Computed values

## Ga2AlAs3 (P31m)
r2SCAN+D3(BJ) results
remark: doubtful: it includes the strain energy of another functional's geometry
heat of formation: -0.48 eV atom⁻¹

## monoclinic Rb2ZrCl2Br4 (C2/m), under uniaxial strain of +2% in the [010] direction, other dimensions fixed
DFT (PBEsol) results
theoretical min. direct gap: 2.901 eV

## Cs2GaScO4 (P2/m)
r2SCAN+D3(BJ) results
heat of formation: -2.22 eV atom⁻¹

## trigonal Os3As2 (P-3m1)
HSE06 hybrid DFT results
V/N: 15.3 Å^3/atom

## monoclinic Si5GeS12 (C2)
r2SCAN meta-GGA results
remark: doubtful: two programs disagree under PBEsol
lattice constant b: 7.774 Å

## cubic PtAlSn (F-43m)
HSE06 hybrid DFT results
remark: doubtful: it includes the strain energy of another functional's geometry
energy relative to the composition-weighted average of PtSn2 and PtAl2 in their Fm-3m forms: -14.16 meV per atom

## Al2BAs3 (Imm2)
TM results
V/N: 19.3 Å^3/atom

## LiNbO3-type ZnGeO3 (R3c), +2% uniaxial strain along [11-20]
DFT-LDA results
V/N: 9.3 Å^3/atom

## tetragonal LuRuIn5 (P4/mmm)
LDA+SOC results
electronic density of states near the Fermi level (within about 0.2 eV): 0.410 states/eV per atom

## tetragonal SrAl2S4 (I422), biaxial ε_∥ = +0.8%, (110) plane
DFT (PBEsol) results
ε(0): 9.6

## Mg3PI3 (Pm)
DFT (PBEsol) results
bulk elastic modulus: 19 GPa

## triclinic TaAs2 (P-1)
DFT (PBEsol) results
bulk elastic modulus: 147 GPa

## tetragonal Hf3Te2 (I4/mmm)
rVV10 results
lowest Γ-point phonon frequency excluding acoustic modes (imaginary reported as negative): 57.66 cm^-1

## Sr2ZnCd3Ge2Si2 (C2)
SOGGA results
V/N: 21.4 Å^3/atom

## MgVI4 (R-3m)
HSE06+D3(BJ) results
lowest Γ-point phonon frequency excluding acoustic modes (imaginary reported as negative): 21.83 cm^-1

## stannite Cu2ZnSiTe4
r2SCAN meta-GGA results
remark: without LO-TO splitting
highest phonon wavenumber at q = 0 (without LO–TO splitting): 347 cm^-1

## AgMnO2 (C2/m), -1% biaxial strain in the (100) plane
TPSS results
remark: not the ground state
magnetic moment per atom: 1.00 μB/atom

## Na2InGaH4 (Amm2), +1.6% uniaxial strain along [001]
PBEsol+D3 results
V/N: 15.7 Å^3/atom

## tetragonal CaScS2 (P4/mmm)
PET-MAD-S 1.6 (machine-learned potential) results
remark: without LO-TO splitting
highest phonon wavenumber at q = 0 (without LO–TO splitting): 332 cm^-1

## rhombohedral Cd2Hg2Se3Te (R3m)
PBEsol+D3 results
theoretical band-gap energy: 0.00 eV

## monoclinic NaPS2 (C2/c)
AM05 results
average high-frequency dielectric constant: 6.968
polarization-averaged long-wavelength refractive index: 2.640

## BaPb2I6 (R-3m)
HSE06 hybrid DFT results
theoretical min. direct gap: 3.044 eV

## trigonal CdSnF6 (P312), using the MgSnF6 cell parameters
r2SCAN meta-GGA results
theoretical band-gap energy: 4.74 eV

## In3Al2As5 (R3m), +3% uniaxial strain along [0001]
r2SCAN meta-GGA results
lowest Γ-point phonon frequency excluding acoustic modes (imaginary reported as negative): 35.83 cm^-1

## orthorhombic InAl2NAs2 (Imm2), -2.25% (100) biaxial strain, out-of-plane dimension fixed
HSE06 hybrid DFT results
theoretical band-gap energy: 1.05 eV

## Ti2PdN (P63/mmc)
DFT-LDA results
theoretical band-gap energy: 0.00 eV

## Ag2CdGeSe2Te2 (Fmm2)
r2SCAN meta-GGA results
heat of formation: -0.27 eV atom⁻¹

## tetragonal Ti3O4 (I4/mmm)
r2SCAN meta-GGA results
V/N: 9.9 Å^3/atom

## Mg3HgS2Se2 (R3m)
HSE06 hybrid DFT results
theoretical band-gap energy: 2.13 eV

## tetragonal Au2TiAl (P4/mmm)
optB86b-vdW results
electronic density of states near the Fermi level (within about 0.2 eV): 0.656 states/eV per atom
spin polarization near E_F: -2.34 %
largest local magnetic moment (spin contribution): 0.572 μB

## tetragonal Ti3Co2Ag (P4/mmm)
DFT (PBEsol) results
electronic density of states near the Fermi level (within about 0.4 eV): 1.136 states/eV per atom
spin polarization near E_F: 13.75 %
maximum phonon frequency at Γ (simulation cell): 322.2 cm^-1
largest local magnetic moment (spin contribution): 0.651 μB

## cubic KRb2P (Fm-3m)
r2SCAN meta-GGA results
V/N: 34.6 Å^3/atom